Computed values

1. Sn3Zr5P in P63/mcm, hexagonal, substitutional Sb on the Sn site (SbSn), 1 in 12: BEEF-vdW density of states within about 0.4 eV of the Fermi level 0.512 states/eV per atom
2. SnWTa2 in Ama2, orthorhombic: r2SCAN-L density of states within about 0.4 eV of the Fermi level 0.504 states/eV per atom, energy of mixing from W3Sn and Ta3Sn in the Pm-3n structure -77.74 meV/atom